Simulation summary

Crystal  Symmetry  System  Method  Calculated band gap [eV]
WMn2Ga  No. 123  (1 1 0)-oriented surface, slab thickness = 6.3 Å  HSE06  0.00